First-principles data

- ordered Sr0.5Ca0.5Sn3 in No. 187: r2SCAN zz component of the Sr electric-field-gradient tensor in its principal axis system 2.57 ×10²¹ V/m², η_Q(Sr) 0.00, Sr quadrupolar coupling magnitude 18.9 MHz, highest pure quadrupole resonance frequency of strontium 3.16 MHz, zz component of the Ca electric-field-gradient tensor in its principal axis system 0.83 ×10²¹ V/m², η_Q(Ca) 0.00
- Sb3 Y3 Zr2 in No. 193: r2SCAN+rVV10 zz component of the Y electric-field-gradient tensor in its principal axis system -3.09 ×10²¹ V/m², η_Q(Y) 0.26, zz component of the Zr electric-field-gradient tensor in its principal axis system -0.95 ×10²¹ V/m², η_Q(Zr) 0.00, Zr quadrupolar coupling magnitude 4.05 MHz, highest pure quadrupole resonance frequency of zirconium 1.22 MHz
- Ba1 Hf1 Ni1 S3 in No. 11: r2SCAN zz component of the Ba electric-field-gradient tensor in its principal axis system -8.88 ×10²¹ V/m², η_Q(Ba) 0.04, Ba quadrupolar coupling magnitude 50.6 MHz, highest pure quadrupole resonance frequency of barium 25.3 MHz, zz component of the Ni electric-field-gradient tensor in its principal axis system 1.65 ×10²¹ V/m², η_Q(Ni) 0.62
- In3 Ni2 Pt1 Y3 in No. 189: r2SCAN zz component of the In electric-field-gradient tensor in its principal axis system -5.88 ×10²¹ V/m², η_Q(In) 0.59, In quadrupolar coupling magnitude 110 MHz, highest pure quadrupole resonance frequency of indium 17.8 MHz
- Fe5 Ga1 P1 in No. 123: r2SCAN zz component of the Ga electric-field-gradient tensor in its principal axis system 0.21 ×10²¹ V/m², η_Q(Ga) 0.00, Ga quadrupolar coupling magnitude 0.879 MHz, highest pure quadrupole resonance frequency of gallium 0.440 MHz, zz component of the P electric-field-gradient tensor in its principal axis system 2.94 ×10²¹ V/m², η_Q(P) 0.00
- CrVO4-type titanium(III) orthophosphate in No. 63: r2SCAN+U zz component of the Ti electric-field-gradient tensor in its principal axis system -4.54 ×10²¹ V/m², η_Q(Ti) 0.54, Ti quadrupolar coupling magnitude 27.1 MHz, highest pure quadrupole resonance frequency of titanium 5.64 MHz, zz component of the P electric-field-gradient tensor in its principal axis system 0.59 ×10²¹ V/m², η_Q(P) 0.99
- Bi1 Se7 Sn5 in No. 63: r2SCAN+rVV10 zz component of the Bi electric-field-gradient tensor in its principal axis system -9.53 ×10²¹ V/m², η_Q(Bi) 0.47, Bi quadrupolar coupling magnitude 97.2 MHz, highest pure quadrupole resonance frequency of bismuth 15.9 MHz
- Nd2MoTe4O14 in P-1: r2SCAN zz component of the Mo electric-field-gradient tensor in its principal axis system 2.94 ×10²¹ V/m², η_Q(Mo) 0.54, Mo quadrupolar coupling magnitude 1.56 MHz, highest pure quadrupole resonance frequency of molybdenum 0.445 MHz
- P3 Pt4 Sr2 in No. 119: r2SCAN zz component of the Sr electric-field-gradient tensor in its principal axis system 2.09 ×10²¹ V/m², η_Q(Sr) 0.63, Sr quadrupolar coupling magnitude 15.4 MHz, highest pure quadrupole resonance frequency of strontium 2.48 MHz
- Cu1 F6 Pb1 Rb2 in No. 87: r2SCAN+U zz component of the Rb electric-field-gradient tensor in its principal axis system -0.93 ×10²¹ V/m², η_Q(Rb) 0.00, Rb quadrupolar coupling magnitude 3.00 MHz, highest pure quadrupole resonance frequency of rubidium 1.50 MHz, zz component of the Pb electric-field-gradient tensor in its principal axis system -12.9 ×10²¹ V/m², η_Q(Pb) 0.02
- F11 Pa1 Ra2 in No. 72: r2SCAN zz component of the Ra electric-field-gradient tensor in its principal axis system 29.3 ×10²¹ V/m², η_Q(Ra) 0.94, zz component of the Pa electric-field-gradient tensor in its principal axis system 42.5 ×10²¹ V/m², η_Q(Pa) 0.29
- Br6 K1 Li1 Sn1 in No. 163: r2SCAN+rVV10 zz component of the K electric-field-gradient tensor in its principal axis system -0.70 ×10²¹ V/m², η_Q(K) 0.00, K quadrupolar coupling magnitude 1.02 MHz, highest pure quadrupole resonance frequency of potassium 0.508 MHz, zz component of the Li electric-field-gradient tensor in its principal axis system 0.008 ×10²¹ V/m², η_Q(Li) 0.00